Measurements on LiCl (Fm-3m) find a band gap of 9.4 eV (rock salt, mostly low-temperature values). HSE06 gives rock-salt LiCl (space group Fm-3m) a calculated energy band gap of 7.78 eV.